[HSE] TiN(001)/In0.5Ga0.5As(001) interface with interstitial H, 1.44×10¹⁴ cm⁻² (remark: the Fermi level reaches a band edge; a coarse k-mesh; an idealized interface; the same calculation in r2SCAN failed its lab check on Si and Ge): change in n-type Schottky barrier height (doped − undoped) = 0.35 eV
[r²SCAN] Cl interstitial at the Ti(0001)/4H-SiC(0001) interface, 0.76×10¹⁴ cm⁻² (remark: an idealized interface; this method failed its lab check on Si and Ge): change in n-type Schottky barrier height (doped − undoped) = 0.00 eV
[r²SCAN] As-for-Ge/Si substitution at the Ti5Si3(0001)/Si0.5Ge0.5(111) heterointerface, 0.63×10¹⁴ cm⁻² (remark: another sort of site lies lower; an idealized interface; this method failed its lab check): change in n-type Schottky barrier height (doped − undoped) = 0.00 eV
[HSE] Be impurity on the Ga site at the Pt(001)/GaAs(001) interface, 1.56×10¹⁴ cm⁻² (remark: a nearly equal site gives another shift; a coarse k-mesh; a lone dopant may differ; an idealized interface; the same calculation in r2SCAN failed its lab check on Si and Ge): change in n-type Schottky barrier height (doped − undoped) = -0.07 eV